Computed values

1. tetragonal PbHf₃Si₄O₁₆ [No. 115]: HSE computed fundamental gap including spin–orbit effects 3.56 eV
2. K16PdTi15S40 [P1]: r²SCANh computed fundamental gap including spin–orbit effects 1.91 eV, crystallographic density Dx 2.55 g/cm³, decomposition energy (negative if stable) 40 meV/atom
3. K2LaTh5O11N [Cm]: HSE computed fundamental gap including spin–orbit effects 3.83 eV, crystallographic density Dx 7.20 g/cm³, decomposition energy (negative if stable) 100 meV/atom
4. orthorhombic Sn₁₂Ge₁₂O₄₇S [No. 38]: B3LYP computed fundamental gap including spin–orbit effects 1.98 eV, crystallographic density Dx 6.40 g/cm³, decomposition energy (negative if stable) 121 meV/atom